Computed values

Task: estimate the PET-MAD result for the La3Ru2Zn2P(001) surface (I4/mmm, no. 139).
Answer: MLIP molecular adsorption energy of N2 (MLIP-relaxed structures) -0.83 eV